compound; symmetry; functional; result
tetragonal CoGe2Hf; No. 129; r2SCAN; "density 10.07 g/cm³; energy above competing phases 38 meV/atom; cohesive energy 5.15 eV/atom; states at Fermi level 0.40 per eV per atom"
FePt8; P-1; r2SCAN; energy of formation -0.13 eV/atom
Cd5Se4S; P3m1; Boltzmann equation in r2SCAN; "ratio of the best direction's lattice thermal conductivity to the worst's at 300 K by the Boltzmann equation in r2SCAN 1.21; lattice thermal conductivity in its worst direction at 300 K by the Boltzmann equation in r2SCAN 4.86 W/(m K); mean width of the phonons, as a share of their frequency, at 300 K by the Boltzmann equation in r2SCAN 2.50 %; mean lattice thermal conductivity in r2SCAN at 300 K 5.5 W/(m K)"
Cu2AlS3; Cc; a learned potential, Reuss's bound at 300 K, on a structure that the potential relaxed and DFT didn't; Reuss bulk modulus at 300 K by a learned potential 82.9 GPa
monoclinic HfOZr3; No. 12; r2SCAN; "shear modulus 68 GPa; Young's modulus 174 GPa"
monoclinic Cd2Li2O3; No. 12; r2SCAN; energy of formation -1.51 eV/atom
triclinic MnO8W2Y; No. 2; r2SCAN+U; "largest atomic moment 4.14 μB; magnetisation 0.00 T; lead of parallel spins over the best other order -31 meV per magnetic atom"
rhombohedral Rh2S3Sn3; No. 148; r2SCAN+rVV10; net moment 0.00 μB/atom